Calculated properties

* langasite-type ZrGa5La3O14: TASK calculated excess of the least direct gap over the band gap in TASK 0.07 eV
* ordered CdTe0.5S0.5 (No. 156): HSE calculated band gap 0.9 eV
* Fe5TmB2 (No. 71): r²SCAN ratio of the second-greatest to the greatest of the three principal plasma energies 0.98, share of sunlight that a flat surface absorbs 41 %, transmittance of daylight through a film 200 nm thick 0.00 %, plasmonic quality −ε1/ε2 at 555 nm 0.05, reflectance at 555 nm 56 %, contrast of the reflectance between polarisations at 555 nm 3 points
* Cu2NdGe2 (No. 139): linear response in r2SCAN electron-phonon coupling λ in r2SCAN 0.29
* K2Pt3SnSe6 (P-3m1): r²SCAN shear modulus 15 GPa, Young's modulus 38 GPa
* MoLaO4 (No. 14), (100) surface plane: r²SCAN (remark: perhaps lowered by a distortion) surface energy 0.5 J/m²
* Er3CSe2 (P-3m1): r²SCAN formation energy -1.6 eV per atom
* HgCl2 (Pnma), (001) surface: r2SCAN+rVV10 surface energy 0.2 J/m²
* CoSc2GeSi (No. 12): r²SCAN bulk modulus 116 GPa
* Rh7Nb3 (No. 12): r²SCAN resistivity at 300 K of a square wire 8 nm wide in r2SCAN, with any correction for spin-orbit coupling 36.6 μΩ cm, Drude lifetime of the electrons at 300 K in r2SCAN, with any correction for spin-orbit coupling 10.4 fs, phonon-limited resistivity at 77 K by Ziman's formula in r2SCAN, with any correction for spin-orbit coupling 4.14 μΩ cm, plasma energy in r2SCAN, with any correction for spin-orbit coupling 4.04 eV, rise of the phonon-limited resistivity with temperature at 300 K in r2SCAN, with any correction for spin-orbit coupling 0.364 % per K, ratio of the highest to the lowest resistivity by direction 1.91
* Fe3Pt (P63/mmc), (10-13) surface: r²SCAN (remark: perhaps lowered by a distortion) surface energy 1.9 J/m²
* sodium sulphite (No. 147): phonons at Γ and the response to a field (r2SCAN) static permittivity, as AMSET was given it 6.3, polar phonon's effective energy 43 meV
* Bi2GeTe4 (R-3m): r2SCAN+rVV10 with the gap of HSE06, with independent particles film's extinction coefficient k at 633 nm 5.02, film's refractive index n at 633 nm 7.71
* InNiTm4 (No. 216), (331) surface plane, spin polarization neglected: r²SCAN surface energy 1.3 J/m²
* chalcopyrite lithium indium selenide (No. 122): r²SCAN density 4.41 g/cm³, energy above competing phases -72 meV/atom, cohesive energy 3.31 eV/atom [observed: LiInSe2 (orthorhombic, Pna21): density 4.47 g/cm³]
* Cd2MgS3 (No. 36): r²SCAN lattice thermal conductivity along a at 300 K by the Boltzmann equation in r2SCAN 5.99 W/(m K), lattice thermal conductivity along b at 300 K by the Boltzmann equation in r2SCAN 6.66 W/(m K), lattice thermal conductivity along c at 300 K by the Boltzmann equation in r2SCAN 7.42 W/(m K), free path beyond which half of the heat is carried at 300 K by the Boltzmann equation in r2SCAN 178.4 nm, mean lattice thermal conductivity with one isotope of each element at 300 K by the Boltzmann equation in r2SCAN 6.83 W/(m K), share of the heat-carrying phonons' scattering that is by four-phonon collisions at 300 K by the Boltzmann equation in r2SCAN 17.1 %
* GaCu2Y3 (No. 164): r²SCAN density 5.95 g/cm³, energy above competing phases 42 meV/atom, cohesive energy 4.21 eV/atom, states at Fermi level 0.54 per eV per atom
* Nb5Ge (No. 65): r2SCAN with the coupling to phonons Sommerfeld coefficient γ in r2SCAN, with any correction for spin-orbit coupling 15.12 mJ/(mol K²)
* BiInTi6 (No. 200), (210) surface plane: r²SCAN work function 3.9 eV
* CoNb4Ge (No. 124): r²SCAN volume 16 Å³ per atom
* Ni3Co4 (No. 146): r2SCAN+rVV10 shear modulus 103 GPa, Young's modulus 268 GPa
* olivine-type magnesium thioaluminate: r²SCAN bulk modulus 71 GPa
* GaMg2PN4 (No. 7): BSE on r2SCAN linear dichroism of the P K edge 0.21 Mb, depth of the P K edge's first peak under the conduction band by the Bethe-Salpeter equation 0.1 eV
* CdLi2GeO4 (No. 31): r²SCAN density 4.70 g/cm³, energy above competing phases -23 meV/atom, cohesive energy 4.37 eV/atom